Simulation summary

At the GGA-PBEsol level, the band of the rock of CH2 bonded to C and Ga (3 modes per cell) at the reacting site after the step O-H* + GaEt3 → O-GaEt2* + C2H6 on hydroxylated monoclinic HfO2(-111), with 2.3 terminal OH and 2.3 bridging OH per nm² (1.3 nm² cell) (remark: not checked against measurements; the product may have lower forms) shows an infrared band strength per cell for out-of-plane polarisation of 140 km/mol.

At the r2SCAN meta-GGA level, the H(i)-S(N) complex in BN (F-43m) (charge 0, C3v symmetry, local vibrational mode: the highest of 2, mainly a stretch of B-H) shows a change in harmonic wavenumber upon deuteration at the defect's H site of -803.2 cm-1, a harmonic H/D frequency ratio with the defect's H replaced by D of 1.379 and a harmonic frequency shift Δω for ¹⁰B relative to ¹¹B at a boron site 1.14 Å away from the defect's hydrogen of 5.7 cm-1.

At the transition-state theory on HSE06-D3(BJ)//r2SCAN+rVV10 with a CCSD(T) cluster correction level, the reaction O-GeCl3* + NH3 → O-GeCl2(NH2)* + HCl (co-reactant's ligand exchange; following O-H* + GeCl4 → O-GeCl3* + HCl; the grafted Ge is bonded to one O of the surface) on hydroxylated α-cristobalite SiO2(101) (single silanols, 4.9 OH/nm²) (1.63 nm² surface cell) (remark: r2SCAN+rVV10 missed its lab check on barriers; the products lie above the transition state) shows a log10 of the rate constant (s⁻¹) for reaction from the adsorbed state at 300 °C of 6.8 and a log10 of the rate constant (s⁻¹) for reaction from the adsorbed state at 400 °C of 7.6.

At the r2SCAN on HSE06 geometries level, Ga on Mg's site next to Li on Mg's site in MgO (Fm-3m) (charge +1, spin 1/2, about Cs symmetry, nucleus: Mg with 6 O at 2.00 to 2.22 Å, 2.22 Å from the atom with the most spin) (remark: HSE06, which gave the structure, may spread the hole too far) shows a ²⁵Mg nuclear quadrupole coupling constant of 2.66 MHz and a Voronoi spin population of the atom of 0.002 electrons.

According to ωB97M-V/SMD//B3LYP-D4, the first intermediate in the aqueous cleavage of the Si-Sb bond of SiH2(OH)-SbH2 (a cluster model of antimony-doped silicon) by HF2⁻ with NH4⁺ (3 further explicit waters, etchant at 1 mol/L, its parts already together, associative path; at this point: adduct) has a Si-Sb WBO (bond to leaving group) of 0.94, an intrinsic atomic orbital partial charge on the central silicon atom of 0.92 e, a leaving-antimony IAO charge of 0.09 e and a Wiberg bond index of the newly formed Si–F bond of 0.38.

According to optB86b-vdW on r2SCAN geometries, Pt migration by the vacancy mechanism in NbC (Fm-3m) (on C's site, paired with a vacancy of C, rich limits set by the pure elements or spontaneous vacancies, ignoring other compounds) (remark: the same calculation in r2SCAN missed its lab check; diffusion in real samples may be far faster) has a Nb-rich activation energy for diffusion via equilibrium vacancies of 3.09 eV and a C-rich activation energy for diffusion via equilibrium vacancies of 3.22 eV.

According to HSE06 hybrid DFT, Si on P's site in zinc-blende GaP (F-43m) (charge 0, spin 1/2, about Cs symmetry, nucleus: Si with 4 Ga at 2.36 to 2.45 Å, part of the defect and with the most spin) (remark: probably depends on the cell's size; sensitive to the k-mesh; the isotropic part lacks core polarization) has a ²⁹Si isotropic hyperfine coupling constant of -1.08 MHz and an axial component b of the ²⁹Si hyperfine tensor (A∥ = a + 2b) of -29.9 MHz.

At the r2SCAN+rVV10//rev-vdW-DF2 level, Ru(chd)(CO)3 adsorbed on Ru/Si-terminated CsCl-type RuSi(110) (chd: 1,3-cyclohexadiene) (remark: the same calculation in rev-vdW-DF2 missed its lab check) shows a binding energy to the surface (negative if bound) of -2.00 eV and an energy of formation from Ru(s), CH4(g), H2O(g) and H2(g) of 11.59 eV.

According to r2SCAN-D4/SMD//B3LYP-D4, the aqueous cleavage of the Si-O bond of Si(CF3)(OH)2-OSiH3 (a cluster model of a low-k film or a silane's monolayer) by water (helped by H3PO4) (3 further explicit waters, etchant at 1 mol/L, associative path) (remark: this method missed its lab check) has an effective activation Gibbs energy at 25 °C (maximum rise above the lowest preceding minimum, reactants included) of 44.6 kJ mol⁻¹ and a log10 k (Eyring, per bond, k in s⁻¹, 25 °C, 1 M etchant) of 5.0.

According to r2SCAN on HSE06 geometries, As(Ga) in beta-Ga2O3 (C2/m) (charge +1, spin 1/2, on the Ga site with 4 O at a mean 1.84 Å, about Cs symmetry, nucleus: O with 1 As at 1.77 Å and 2 Ga at 1.90 to 2.11 Å, 1.77 Å from the atom with the most spin, mean of 2 alike) (remark: this charge is never the stable one; in a test radical the isotropic part was over 25% off the all-electron value) has a ¹⁷O hyperfine coupling (Axx + Ayy + Azz)/3 of -54.2 MHz and a ¹⁷O dipolar hyperfine coupling T (A∥ = a_iso + 2T) of -9.41 MHz.

According to optB88-vdW on rev-vdW-DF2 geometries, an ordered monolayer of the thiol C11H24S (R-SH → RS* + ½ H2, R = undecyl) on Ta(110) (clean surface) (remark: this kind of calculation missed its lab check) has a packing density with the lowest energy per molecule among 3.72, 4.35 and 5.21 of 3.72 molecules/nm².

According to r2SCAN on r2SCAN+rVV10 geometries, the reaction Si-CH3 + CH3OH → Si-OCH3 + CH4 of one molecule with one Si-CH3 bond in Si27C18O45H54 model of porous organosilicate glass (SiCOH) with two methyls for every three silicon atoms (attack at the Si of one SiO3C1 unit, 1.84 Å bond picked for low saddle-point energy, leaving C attached to 3 H and 1 Si at 110°, 111° and 111° to this bond) (remark: not checked against measurements; the glass is a bond-switching model) has an insertion energy of the intact molecule from the gas phase to a site beside the bond in the empty glass of -0.30 eV.

According to CCSD(T)//PBE0-D3(BJ), the gas-phase reaction SnCl3(OAc) → SnCl3 + OAc (remark: not checked against measurements; the program warned about an electronic state) has a reaction enthalpy for bond cleavage at 298 K of 362.5 kJ mol⁻¹.

At the PW6B95-D3(BJ)//ωB97X-D3(BJ) level, the gas-phase abstraction reaction between Ru(CH2CHCHCH2)(PhEt) and F yielding Ru(cyclo[C(CHCH3)CHCHCHCHCH])(CH2CHCHCH2) plus HF (PhEt: ethylbenzene) (remark: the same calculation in ωB97M-V missed its lab check on activation energies) shows an activation enthalpy ΔH‡ at 298 K for the doublet pathway from isolated reactants of -183.8 kJ mol⁻¹.

According to r2SCAN+rVV10, perovskite-phase SrTiO3 with Ca occupying 4 of the Sr sites in 8 formula units (single SQS, (111) film under +2% biaxial strain, space group P1, pseudocubic axes a ≤ b ≤ c) (remark: not checked against measurements) has an a-axis length of 3.884 Å, a b-axis lattice constant of 3.898 Å, a c-axis length of 3.936 Å and a V/f.u. of 59.56 Å^3.

According to HSE06 on r2SCAN geometries, a Zn atom (bonded to 5 O; 3.92 Å from the defect) at an O vacancy holding one H (charge +1; as H on metal; the missing O was bonded to 1 Ga and 2 Zn; nearest metals Ga at 1.7 Å, Zn at 2.0 Å, Zn at 2.1 Å, Ga at 3.0 Å and Zn at 3.4 Å) in amorphous Ga-Zn oxide (Ga:Zn = 1:2) (remark: such values missed their lab check; a learned potential made the glass) has a C_Q(⁶⁷Zn) of 26.5 MHz.

According to optB88-vdW//rev-vdW-DF2, N2H4 adsorbed on Ru(0001) precovered with 1.3 dmbd per nm² (1.59 nm² cell, dmbd: 2,3-dimethylbutadiene) (remark: the same calculation in rev-vdW-DF2 missed its lab check on clean surfaces; the clean surface's cell may differ in width) has a ΔΔE_ads vs. clean surface (positive = weaker binding) of 0.25 eV.

At the r2SCAN on HSE06 geometries level, the F(i)-Ca(Ga) complex in hexagonal GaN (charge -1, spin 1/2, about C1 symmetry, nucleus: Ga with 4 N at 1.93 to 1.95 Å, 4.5 Å from the atom with the most spin) shows a nuclear quadrupole coupling constant (NQCC) of gallium-69 of -5.46 MHz and a Voronoi spin population of the atom of 0.009 electrons.

According to LAK on r2SCAN geometries, a Zn atom (bonded to 4 O; 2.31 Å from the defect) at an O vacancy holding one H (charge -1; as H on metal; the missing O was bonded to 2 In and 1 Ga; nearest metals Ga at 1.6 Å, In at 1.6 Å, In at 2.8 Å, Ga at 3.2 Å and Zn at 3.5 Å) in amorphous mixed oxide of indium, gallium and zinc in the atomic proportions 2:1:2 (remark: such values missed their lab check; a learned potential made the glass; it may ionize in a larger cell; metals trap two of the electrons, and in HSE06 such forms are almost never as stable as charge +1) has a C_Q(⁶⁷Zn) of -12.8 MHz.

According to rev-vdW-DF2, the band of the symmetric C-H stretch of CH3 bonded to Si (3 modes per cell) at the reacting site after the step SiMe3Cl → SiMe3* + Cl* on bare Si(100), with buckled dimers (p(2×2)) (1.2 nm² cell) (remark: not checked against measurements; the product may have lower forms) has an infrared band strength per cell for out-of-plane polarisation of 1.8 km/mol.

At the r2SCAN with a full core hole level, an O atom (neighbours Ga at 1.81 Å (which has 4 O), Ga at 1.91 Å (5 O), Zn at 1.99 Å (4 O)) in a-GaZnO (Ga:Zn = 2:1) (quenched structure 4, no defects, broadening of 1 eV, energy axis shifted so the ZnO peak matches experiment) (remark: not checked against measurements; a learned potential made the glass) shows an O K-edge XAS peak cross-section (1st of 4 peaks) of 1.06 Mb, an O K-edge XANES peak height (absolute cross section, 2nd of 4 peaks) of 1.02 Mb, an O K-edge NEXAFS cross section at the 3rd of 4 maxima of 0.77 Mb and an O K-edge XAS peak cross-section (peak 4 of 4) of 0.59 Mb.

At the HSE06 on r2SCAN geometries level, a Ga atom (bonded to 5 O; 3.78 Å from the defect) at an O vacancy holding one H (charge -1; as H on metal; the missing O was bonded to 3 Ga; nearest metals Ga at 1.8 Å, Ga at 1.8 Å, Ga at 2.6 Å, Ga at 3.4 Å and Ga at 3.5 Å) in amorphous In-Ga oxide (In:Ga = 1:5) (remark: such values missed their lab check; a learned potential made the glass; metals trap two of the electrons, and in HSE06 such forms are almost never as stable as charge +1; includes a lasting rearrangement of the glass) shows a ⁷¹Ga NMR quadrupolar coupling parameter C_Q of -17.2 MHz.

According to r2SCAN+rVV10, a top Al atom (originally bonded to 3 O) carrying 1 CH3COO (the surface has 1 H on its O atoms) on clean α-Al2O3(0001) (surface unit cell of 1.37 nm²) has a Δz(Al), outward positive of 0.71 Å.

At the LAK on r2SCAN geometries level, a Ga atom (bonded to 4 O; 3.01 Å from the defect) at interstitial H (charge -1; as a hydroxyl; nearest metals Ga at 2.4 Å, Ga at 2.5 Å, Ga at 2.9 Å, Ga at 3.0 Å and Ga at 3.2 Å) in amorphous Ga-Zn oxide (Ga:Zn = 5:1) (remark: such values missed their lab check; a learned potential made the glass; metals trap two of the electrons; includes a lasting rearrangement of the glass; the sign means little, as η is near 1) shows a ⁷¹Ga NMR quadrupolar coupling parameter C_Q of -3.5 MHz.

At the r2SCAN ΔSCF level, a Ga atom (neighbours O at 1.82, 1.83, 1.85 and 1.88 Å; nearest metal Zn at 2.83 Å) in a-GaZnO (Ga:Zn = 1:1) (quenched structure 7, no defects) (remark: not checked against measurements; a learned potential made the glass) shows a Ga 2p binding energy relative to the average for gallium in the defect-free film of 0.03 eV.

At the r2SCAN-D4//ωB97X-D3(BJ) level, the gas-phase reaction HfCp2Cl2 + Si(OSiH3)3 → HfCp2Cl + SiCl(OSiH3)3 (second reactant: a molecular model of an E′ centre, which is a threefold Si with an unpaired electron; surface modeled: silica) (remark: not checked against measurements; strong spin-orbit coupling is left out) shows a molar reaction enthalpy ΔrH at T = 298 K of -39.8 kJ mol⁻¹.

At the G0W0@ωB97X-D3(BJ)//ωB97X-D3(BJ) level, gaseous PCl2(NCO) (name: dichloro(isocyanato)phosphine) (remark: not checked against measurements) shows a binding energy of occupied level 13, counted from the highest, with levels of like energy grouped of 21.9 eV, a binding energy of occupied level 14, counted from the highest, with levels of like energy grouped of 25.6 eV, a binding energy of occupied level 15, counted from the highest, with levels of like energy grouped of 27.0 eV, a binding energy of occupied level 16, counted from the highest, with levels of like energy grouped of 30.2 eV and a binding energy of occupied level 17, counted from the highest, with levels of like energy grouped of 34.9 eV.

According to r2SCAN meta-GGA, Hf(Al) in AlTi2C (P6_3/mmc) (remark: not checked against measurements) has a Hf impurity formation energy, referenced to bulk Hf and bulk Al of 1.36 eV.

At the r2SCAN+rVV10 level, a cluster of 2 In atoms on a 4H-SiC(0001) surface whose top-layer Si atoms are each terminated by a single H (lowest-energy geometry found, no chemical reaction with the support) (remark: this method missed its lab check) shows an average adatom–adatom binding energy per atom of the cluster, isolated-adatom reference (positive = attractive) of 0.62 eV, an E_detach (one atom to an isolated adatom) of 1.23 eV and a binding energy per atom relative to free atoms (positive = bound) of 0.97 eV.

At the rev-vdW-DF2 level, Rh(C2H4)2(acac)* on Rh(211) with 4.5 pre-adsorbed Si* per nm² (1.78 nm² cell, acac: acetylacetonate) shows a net QTAIM charge on the adsorbate of -1.95 e, a ΔWF on adsorption of -0.92 eV and a harmonic ν_max of the adsorbate of 3108 cm-1.

At the r2SCAN molecular dynamics level, a recoiling Si atom in Si3N4 (β-Si3N4 structure, bonded to 4 N, 182-atom cell at 0 K, kicked about 3° off [0001], 31° from pointing at a bonded neighbour, on a line that passes 0.1 Å from the Si atom 2.9 Å ahead) (remark: not checked against measurements; there may be one vacancy fewer) shows a minimum recoil energy to create a vacancy–interstitial pair of either the recoiling atom or another atom of 102 eV.

According to DD-RSH-CAM, Hf on Al's site in InAl3As4 (P-43m) (an ordered alloy) (remark: this method missed its lab check on levels) has a ZPL (h⁺ capture at q = 0) of 1.68 eV, an E_rel (h⁺ capture at q = 0) of 0.12 eV, a peak emission energy Eem for hole capture at charge 0 (if radiative) of 1.56 eV and a PL FWHM (300 K, hole capture, initial charge 0) of 0.18 eV.